Calculations on IrSnTe [P2$_{1}$/c] with DFT (r2SCAN) yield a density of 10.69 g/cm³, a mean distance to the nearest neighbour of 2.640 Å, a lattice constant a of 6.702 Å, a lattice constant b of 6.607 Å, a lattice constant c of 6.752 Å and a β of the conventional cell of 114.3 °. With GFN1-xTB (tight binding), we obtain for rhombohedral Bi$_{2}$Se$_{3}$ [R$\bar{3}$m] ([11$\bar{2}$0] axis strained uniaxially by +1.2%) an energy relative to the unstrained cell of 0.577 meV/atom and a uniaxial stress, positive in tension of 0.593 GPa. With hybrid DFT (HSE06), we obtain for Cu$_{4}$Al [Cmmm] a volume of 14.2 Å³/atom. Calculations on InAu$_{2}$Sb [R$\bar{3}$m] with PET-OMat-S (machine-learned potential) (remark: doubtful: it relaxed to a cell whose proportions differ from the given one's by over 8%; without LO-TO splitting) yield a highest zone-center phonon frequency of 100 cm-1. With HSEsol, we obtain for Pt$_{5}$SnP [P4/mmm] (remark: without LO-TO splitting) a highest zone-center phonon frequency of 368 cm-1. Calculations on MgIn2Se4 [Fd-3m] with DFT (PBEsol) yield a formation energy of -0.70 eV/atom. Calculations on Ti$_{2}$VAl$_{2}$ [Amm2] with hybrid DFT (HSE06) yield a calculated band gap of 0.00 eV. Calculations on Hf$_{2}$VCN$_{2}$ [Cm] (keeping the Nb$_{2}$VCN$_{2}$ lattice) with hybrid DFT (HSE06) yield a density of states within about 0.2 eV of the Fermi level of 0.513 states/eV per atom. With PET-MAD-S 1.6 (machine-learned potential), we obtain for MgCd2BeS4 [Pm] a volume of 21.7 Å³/atom. With hybrid DFT (HSE06), we obtain for Pb5S3Se2 [R-3m] (-3% uniaxial strain along [0001]) a volume of 27.4 Å³/atom. Calculations on MgCdSSe [R3m] (-2.25% biaxial strain in the (0001) plane) with DD-RSH-CAM yield a calculated smallest direct gap of 2.727 eV. Calculations on AuAg$_{3}$ [I4/mmm] ((001) biaxial strain, ε = -3%) with hybrid DFT (HSE06) yield a calculated band gap of 0.00 eV. Calculations on ordered Ge$_{0.5}$Si$_{0.5}$O$_{2}$ [I4$_{1}$md] ([110] axis strained uniaxially by +1%) with GW (G₀W₀@r2SCAN) yield a calculated band gap of 6.05 eV. Calculations on Mg$_{2}$Rh$_{3}$In [Cmmm] ([100] axis strained uniaxially by -2.25%) with hybrid DFT (HSE06) yield a calculated band gap of 0.00 eV. With hybrid DFT (HSE06), we obtain for In$_{3}$BP$_{2}$Sb$_{2}$ [Cm] a volume of 25.6 Å³/atom. Calculations on TiPtAl [P6$_{3}$/mmc] with DFT (r2SCAN) (remark: without LO-TO splitting) yield a highest zone-center phonon frequency of 343 cm-1. Calculations on ZnAl$_{4}$Si [I4$_{1}$/amd] with DFT (r2SCAN) yield a formation energy of 0.13 eV/atom. Calculations on TaCu$_{2}$Al$_{3}$ [P4/mmm] with hybrid DFT (HSE06) (remark: doubtful: it includes the strain energy of another functional's geometry) yield a formation energy of -0.20 eV/atom. Calculations on ZrMoS$_{4}$ [Pm] ((001) biaxial strain, ε = -1.5%) with HSE06+D3(BJ) yield a calculated band gap of 0.00 eV. Calculations on Cs$_{2}$Na$_{2}$HgAs$_{2}$ [R$\bar{3}$m] with PBEsol+SOC yield a formation energy of -0.38 eV/atom. Calculations on NaTlCdS$_{2}$ [C2/m] with TPSSh yield a calculated band gap of 1.78 eV. Calculations on TaN [I4$_{1}$md] ((001) biaxial strain, ε = +2.4%) with DFT (PBEsol) yield an energy relative to the unstrained cell of 30.64 meV/atom and a mean in-plane stress, positive in tension of 18.90 GPa. Calculations on Zn$_{2}$SiO$_{4}$ [Cmmm] with r2SCAN-L yield a mean electron effective mass of 0.27 m_e. With HSE12, we obtain for Ba$_{2}$Au$_{3}$Ga [Pmm2] a density of states within about 0.2 eV of the Fermi level of 0.446 states/eV per atom.